Simulation summary

Q: What does r2SCAN+rVV10 give for trigonal KNaIrBr6 (potassium sodium iridium bromide) [No. 149]?
A: The sizes of spin moments (with spin-orbit coupling, Ir) is 0.06 μB and the net spin moment (with spin-orbit coupling) is 0.11 μB per formula unit.

Task: estimate the r²SCAN result for triclinic YMnW2O8 (yttrium manganese tungsten oxide) [No. 2].
Answer: Neel temperature 71 K and slowest magnon speed 0.86 km/s

Task: estimate the r²SCAN result for monoclinic Ca8Pt2Ag intermetallic [No. 8].
Answer: elastic constant (C66) 3.9 GPa

Task: estimate the r2SCAN with HSE06 band edges result for Mn_Sc in cubic YSc3O6 (yttrium scandium oxide) [No. 206] (in the growth that favours it most) (remark: further charges may be stable).
Answer: formation energy with Fermi level in mid gap 0.88 eV

Task: estimate the r²SCAN result for tetragonal SrAu4In6 intermetallic [No. 121].
Answer: field gradient Vzz (Au) 10.6 ×10²¹ V/m² and field gradient's asymmetry (Au) 0.75

Q: What does r2SCAN+SOC give for FrFeSe2 [C2/c]?
A: The orbital moments (spins along b, Fe) is 0.067 μB and the orbital moments (spins along [1 0 0.96], Fe) is 0.071 μB.

Task: estimate the r²SCAN result for CaAu4As [F-43m].
Answer: field gradient Vzz (Au) -28.6 ×10²¹ V/m², field gradient's asymmetry (Au) 0.00, quadrupole coupling size (Au) 378 MHz and highest NQR line (Au) 189 MHz

Q: What does HSE06+SOC give for orthorhombic Sr2MgP2 (strontium magnesium phosphide) [No. 36]?
A: The undoped Seebeck coefficient with scattering by density of states (900 K) is -1013 μV/K.

Q: What does r2SCAN+rVV10 give for triclinic BiHgCl3 (bismuth mercury chloride) [No. 2]?
A: The quadrupole coupling size (Hg) is 249 MHz and the highest NQR line (Hg) is 128 MHz.

Q: What does r²SCAN give for SrF3 [Cmcm]?
A: The hole mass (along b) is 6.2 m_e, the hole mass (along c) is 7.7 m_e and the hole mass (along a) is 20 m_e.

Q: What does r²SCAN give for ZnSO4·H2O [C2/c] (at 300 K)?
A: The median free path (heat carriers) is 11 nm and the median lifetime (heat carriers) is 4.2 ps.

Task: estimate the r2SCAN+rVV10 with HSE06 band edges result for H_i in orthorhombic AgC6F5 [No. 63].
Answer: transition level above valence band (+1/0) 0.53 eV

Task: estimate the r2SCAN+rVV10 result for Fm-3m Rh(100) deposited on Ia-3 In2O3(100) (remark: this method failed a lab check: work of separation).
Answer: work of separation 1.67 J/m²

Task: estimate the r2SCAN+rVV10 result for SrTeS3 [Pna21].
Answer: rms displacement along one axis at 0 K (Sr) 0.051 Å, rms displacement along one axis at 0 K (Te) 0.040 Å and rms displacement along one axis at 0 K (S) 0.061 Å

Q: What does r2SCAN+rVV10 give for orthorhombic Ba3AuBi3 intermetallic [No. 44]?
A: The field gradient Vzz (Au) is 36.7 ×10²¹ V/m², the field gradient's asymmetry (Au) is 0.20, the quadrupole coupling size (Au) is 485 MHz and the highest NQR line (Au) is 244 MHz.

Q: What does r2SCAN+rVV10 shifted to the HSE06 gap give for orthorhombic Cs2CoCrS4 (cesium cobalt chromium sulfide) [No. 70]?
A: The refractive index at long wavelengths is 2.50, the electronic permittivity is 6.41, the refractive index at 589 nm is 2.31, the birefringence at long wavelengths is 0.875, the birefringence at 589 nm is 0.532 and the onset of direct absorption at 1 per μm is 1.17 eV.

Q: What does r2SCAN+SOC give for tetragonal Ba2Sc2O5 (barium scandium oxide) [No. 123]?
A: The undoped Seebeck coefficient (900 K) is -476 μV/K.

Q: What does r2SCAN+rVV10 with HSE06 band edges give for Pnma Ni3B(011) on R3m GeTe(11-20) (remark: this method failed a lab check: a barrier's change between two metals on one substrate)?
A: The hole barrier is -0.11 eV.

Q: What does HSE06 give for Cr_W in a-W0.25O0.75 (mean over sites) (remark: this method failed its lab check; a learned potential made the glass)?
A: The transition level above valence band (-2/-3) is 2.55 eV and the transition level below conduction band (-2/-3) is 1.22 eV.

Q: What does r2SCAN with HSE06 band edges give for Zr_Y in monoclinic YBS3O12 [No. 15]?
A: The transition level below conduction band (0/-1) is 0.80 eV.

Q: What does r2SCAN with HSE06 band edges give for Nb on Te's site in TeSeO4 [Cc]?
A: The transition level above valence band (+1/-3) is 2.64 eV and the transition level below conduction band (+1/-3) is 1.55 eV.

Task: estimate the r2SCAN+SOC result for Sc2Mn [I4/mmm].
Answer: orbital moments (spins along c, Mn) 0.012 μB and orbital moments (spins along a, Mn) 0.009 μB

Q: What does r2SCAN+rVV10 give for monoclinic SrSn3S4 (strontium tin sulfide) [No. 6]?
A: The rms displacement at 298 K (Sr, a) is 0.099 Å, the rms displacement at 298 K (Sr, b) is 0.093 Å, the rms displacement at 298 K (Sr, c) is 0.116 Å, the rms displacement at 298 K (Sn, a) is 0.126 Å, the rms displacement at 298 K (Sn, b) is 0.112 Å and the rms displacement at 298 K (Sn, c) is 0.142 Å.

Task: estimate the r²SCAN result for the 197Au Mössbauer spectrum of tetragonal Ca2Pd4AuSb3 (calcium palladium gold antimonide) [No. 115].
Answer: quadrupole splitting (Au) 0.87 mm/s, field gradient Vzz (Au) 8.18 ×10²¹ V/m² and field gradient's asymmetry (Au) 0.00

Task: estimate the r²SCAN result for Sc2FeAl [P4/mmm] (remark: metallic, and in good metals electrons carry most of the heat).
Answer: longitudinal sound speed 5.64 km/s, transverse sound speed 3.06 km/s, mean sound speed 3.42 km/s, Debye temperature 388 K and minimum lattice thermal conductivity 0.95 W/(m K)

Q: What does r2SCAN+SOC give for orthorhombic TaMnP (tantalum manganese phosphide) [No. 62]?
A: The orbital moments (spins along c, P) is 0.002 μB, the orbital moments (spins along a, Ta) is -0.006 μB, the orbital moments (spins along a, Mn) is 0.077 μB and the orbital moments (spins along a, P) is 0.001 μB.

Q: What does r2SCAN+rVV10 give for Ba3PbI2 [C2/c]?
A: The states at Fermi level with spin-orbit coupling is 0.13 per eV per atom.

Q: What does r²SCAN give for the 197Au Mössbauer spectrum of tetragonal Sc3CuAu2 intermetallic [No. 123]?
A: The quadrupole splitting (Au) is -0.50 mm/s, the field gradient Vzz (Au) is -4.73 ×10²¹ V/m² and the field gradient's asymmetry (Au) is 0.00.

Task: estimate the r2SCAN+SOC result for rhombohedral Zr2WCo3 intermetallic [No. 166].
Answer: orbital moments (spins along c, Zr) -0.005 μB and orbital moments (spins along a, Zr) 0.004 μB

Task: estimate the HSE06 result for Cr on Si's site in amorphous HfSiO4 (mean over sites) (remark: this method failed its lab check; a learned potential made the glass).
Answer: transition level above valence band (-1/-2) 4.46 eV and transition level below conduction band (-1/-2) 1.48 eV

Task: estimate the r²SCAN result for monoclinic Ca2IrSn2 intermetallic [No. 12].
Answer: field gradient Vzz (Ir) 16.1 ×10²¹ V/m², field gradient's asymmetry (Ir) 0.37, quadrupole coupling size (Ir) 317 MHz and highest NQR line (Ir) 162 MHz

Task: estimate the r2SCAN with HSE06 band edges result for Cl_O in rhombohedral Li7NbO6 (lithium niobium oxide) [No. 146] (site 9b at 0.05 0.35 0.93, in the growth that favours it most) (remark: further charges may be stable; The perfect crystal gains by a distortion that a defect or a carrier set off in another calculation, so it is probably unstable at 0 K, and these numbers are for the undistorted form).
Answer: formation energy with Fermi level at valence band top (charge +1) -2.18 eV